{"formula": "Mg5CdO6", "sg": "C2/m", "xc": "strained cells' stresses (r²SCAN)", "longitudinal modulus CL as entered in AMSET [GPa]": 305}
{"formula": "ordered MgSe0.5S0.5", "sg": "Pna21", "case": "temperature: 300, mass of: S, mass: 79.0", "xc": "Boltzmann equation in r²SCAN, with S's mass set to 79", "directionally averaged κL at room temperature from the r2SCAN phonon BTE with one element's mass altered [W/(m·K)]": 19.90, "largest principal value of the r2SCAN BTE lattice thermal conductivity tensor at room temperature with the mass of one element artificially altered [W/(m·K)]": 21.89, "lowest directional κL at room temperature (r2SCAN, phonon BTE, mass of one element altered) [W/(m·K)]": 18.84, "κ_lat anisotropy ratio (max/min) at room temperature from the r2SCAN phonon BTE with mass substitution on a single element": 1.16, "r2SCAN BTE isotope-pure κph at room temperature, averaged over directions, with one element assigned a different mass [W/(m·K)]": 21.31, "mean phonon Γ/ω at room temperature (r2SCAN BTE, atomic mass of one species altered) [%]": 0.74}
{"formula": "ScGaO3", "sg": "P63cm", "xc": "Boltzmann equation in the hybrid HSE06", "off-diagonal share of the lattice thermal conductivity at room temperature in an HSE06 BTE calculation [%]": 7.15, "lattice thermal conductivity anisotropy ratio κ_max/κ_min at room temperature (BTE, HSE06)": 1.03, "lowest principal lattice thermal conductivity (LTC) at room temperature from an HSE06 phonon BTE calculation [W/(m·K)]": 11.75, "average phonon linewidth as a percentage of frequency at room temperature from a BTE calculation at the HSE06 level [%]": 1.91, "HSE06 lattice thermal conductivity κ_lat at room temperature, averaged over x, y and z [W/(m·K)]": 11.86}
{"formula": "Ga2SbSe4", "sg": "P4/nnc", "xc": "AMSET without the carriers' screening of phonons (r²SCAN's bands fitted to HSE06's, with spin-orbit coupling)", "AMSET-calculated electron mobility μe at 900 K [cm²/(V s)]": 1, "(S²σ)_max (n-type, T = 900 K, AMSET) [μW/(cm K²)]": 4.5, "Seebeck coefficient calculated with AMSET at 900 K and an electron concentration of 10¹⁹ cm⁻³ [uV/K]": -569, "zT_max (n-type, 900 K, assumed κ_lat)": 0.34, "second-best-axis μn at 900 K computed with AMSET [cm²/(V s)]": 1, "electron POP scattering rate at 900 K (undoped crystal) [per ps]": 501.3}
{"formula": "cubic BaVO3", "xc": "r2SCAN", "net magnetic moment μ [μB/atom]": 0.20}
{"formula": "ordered Ga0.5Al0.5Sb", "sg": "R3m", "xc": "Boltzmann equation in r²SCAN+rVV10", "wave-like tunneling fraction of the lattice thermal conductivity at room temperature from the Boltzmann transport equation with r2SCAN [%]": 0.13, "ratio of largest to smallest principal lattice thermal conductivity at room temperature from the phonon Boltzmann equation at the r²SCAN level": 1.08, "κ_lat along the lowest-conductivity axis (T = 300 K, BTE, r²SCAN) [W/(m·K)]": 38.12, "average phonon broadening relative to mode frequency at room temperature from the BTE with the r2SCAN functional [%]": 0.39, "average κL at room temperature (BTE, r2SCAN) [W/(m·K)]": 40.16}
{"formula": "InGeTe3", "sg": "P-31m", "xc": "HSE06+D3", "E_f [eV/atom]": -0.24}
{"formula": "Ca3PbS4", "sg": "Pmmm", "xc": "an optimally tuned hybrid with spin-orbit coupling", "calculated E_gap [eV]": 2.41}
{"formula": "Li2PbGeS4", "sg": "I-42m", "xc": "PBEsol, harmonic", "softest optical mode frequency at q = 0 in GGA-PBEsol (negative if unstable) [cm^-1]": 41, "GGA-PBEsol frequency of the top Gamma-point phonon excluding the LO shift [cm^-1]": 391, "lowest phonon frequency at cell-doubling q-points (PBEsol, negative if imaginary) [cm^-1]": 27, "most negative imaginary-mode wavenumber calculated with the PBEsol functional (0 if none) [cm^-1]": 0, "upper edge of the PBEsol phonon spectrum [cm^-1]": 436, "average phonon wavenumber in GGA-PBEsol [cm^-1]": 217}
{"formula": "K2SnO3", "sg": "Pnma", "xc": "r2SCAN", "electron density-of-states effective mass [m_e]": 0.45, "hole DOS mass [m_e]": 7.50, "smallest splitting between the lowest and next conduction bands near the conduction band minimum [eV]": 1.00, "minimum directional electron effective mass [m_e]": 0.36, "maximum directional electron effective mass [m_e]": 0.51, "abs(Ec↑ − Ec↓) [eV]": 0.00}
{"formula": "ilmenite-type CuVO3(10-14)", "sg": "R-3", "xc": "r²SCAN+U", "surface energy per unit area [J m⁻²]": 0.53}
{"formula": "Mg3HgS4", "sg": "P-43m", "xc": "perturbation theory (r²SCAN)", "ε_inf specified in the AMSET settings": 4.6}
{"formula": "CoCrO4", "sg": "Cmcm", "xc": "r2SCAN", "compression modulus [GPa]": 84}
{"formula": "InAl2P3", "sg": "Cc", "case": "temperature: 300, mass of: Al, mass: 69.7", "xc": "Boltzmann equation in r²SCAN+rVV10, with Al's mass set to 69.7", "relative coherence contribution to the lattice thermal conductivity at room temperature (BTE, r2SCAN, one element's mass changed) [%]": 0.22, "Γ_4ph/Γ_total of heat-carrying phonons at room temperature (r2SCAN, BTE, mass of one element changed) [%]": 14.7, "κ-weighted median phonon MFP at room temperature with mass substitution on one element (Boltzmann transport, r2SCAN meta-GGA) [nm]": 550.6, "r2SCAN phonon thermal conductivity in the a direction at room temperature from Boltzmann transport theory with one element's mass artificially altered [W/(m·K)]": 39.47, "κL along b at room temperature (r2SCAN, phonon BTE, modified mass for one element) [W/(m·K)]": 36.03, "c-axis lattice thermal conductivity at room temperature from the Boltzmann transport equation in r2SCAN with the atomic mass of one element altered [W/(m·K)]": 37.28}
{"formula": "Mg3IrO6", "sg": "R-3", "xc": "r2SCAN", "remark": "with spin-orbit coupling", "decomposition energy ΔEd (compound minus competing phases) [meV/atom]": 32}
{"formula": "Ba2ThS6", "sg": "P42/nmc", "xc": "r²SCAN+rVV10 with the gap of HSE06, with independent particles", "largest principal refractive index in the long-wavelength limit": 2.35, "effective single-oscillator energy [eV]": 6.5}
{"formula": "pyroxene CaNiGe2O6", "xc": "Boltzmann equation in r²SCAN+U", "wave-like tunneling fraction of the lattice thermal conductivity at room temperature from the Boltzmann transport equation with r2SCAN+U [%]": 8.66, "average frequency-normalised phonon broadening at room temperature from r2SCAN+U Boltzmann transport calculations [%]": 1.80}
{"formula": "HfNbCu", "sg": "P4/nmm", "xc": "r2SCAN", "calculated E_gap [eV]": 0.00}
{"formula": "Cd5SeS4", "sg": "R3m", "xc": "HSE06, with r²SCAN's spin-orbit correction", "calculated bandgap of the photodiode absorber [eV]": 1.61}
{"formula": "Cs4PaO5(110)", "sg": "I4", "xc": "r2SCAN", "surface energy per unit area [J m⁻²]": 0.22}
{"formula": "Rb2Zn3O4", "sg": "C2/c", "xc": "r2SCAN", "modulus of elasticity in shear [GPa]": 31, "Young's modulus [GPa]": 80}
{"formula": "Sb2TeSe2", "sg": "R3m", "xc": "HSE06", "calculated Eg (direct) [eV]": 0.65}
{"formula": "beta-Gd2B4O9", "xc": "r2SCAN", "modulus of elasticity in shear [GPa]": 87, "Young's modulus [GPa]": 221}
{"formula": "KLaNb2O7", "sg": "Amm2", "xc": "r²SCAN+rVV10", "highest AO figure of merit for longitudinal acoustic waves [10⁻¹⁵ s³/kg]": 9.20, "maximum n⁷p²/(ρv) for Brillouin scattering [10⁻⁹ m² s/kg]": 190.8, "pressure dependence of the mean index of refraction d⟨n⟩/dP [10⁻³ per GPa]": 6.98}